Computed values

Q: What does SevenNet-l3i5 (machine-learned potential) give for iridium monosilicide (IrSi) (#221) (remark: doubtful: the cell is unstable against strain in DFT)?
A: The single-crystal elastic constant C11 is 249.4 GPa, the single-crystal elastic constant C12 is 254.3 GPa and the single-crystal elastic constant C44 is 12.10 GPa.

Task: estimate the DFT-PBEsol result for LiInC (#194) (remark: doubtful: the cell is unstable against strain in DFT).
Answer: single-crystal elastic constant C11 160.9 GPa, single-crystal elastic constant C12 167.3 GPa, single-crystal elastic constant C13 23.02 GPa, single-crystal elastic constant C33 25.99 GPa and single-crystal elastic constant C44 25.01 GPa

Task: estimate the EAM (force field) result for Ni2AgPb (Fm-3m).
Answer: single-crystal elastic constant C11 95.89 GPa, single-crystal elastic constant C12 98.57 GPa and single-crystal elastic constant C44 30.14 GPa

Task: estimate the MACE-MPA-0 (machine-learned potential) result for lead metastannate (PbSnO3) (#148) (in the unit cell of CaSnO3).
Answer: single-crystal elastic constant C11 243.9 GPa, single-crystal elastic constant C12 159.0 GPa, single-crystal elastic constant C13 75.12 GPa, single-crystal elastic constant C33 -24.30 GPa and single-crystal elastic constant C44 33.33 GPa